formula; functional; remark; result
AuGa2/SiGe (001) contact; r2SCAN with HSE06 band edges; this method failed its lab check; "Φ_Bn 0.80 eV; Φ_Bp 0.23 eV"
crystalline TiC gate on a-Al2O3; r2SCAN with HSE06 band edges; "a learned potential made the glass; doubtful"; Φ_Bp 3.052 eV